Calculations on a Co atom occupying a Cu lattice site (CoCu) in Al2CuAgTe4 [I-42m, tetragonal] with r²SCAN+rVV10 with HSE06 band edges (remark: further charges may be stable) yield an unpaired electron number in the q = +1 state of 3 and an unpaired electron number in the q = 0 state of 2.